La₅YIr₃ [Cm] by r2SCAN meta-GGA => magnetic moment 0.00 Bohr magnetons per atom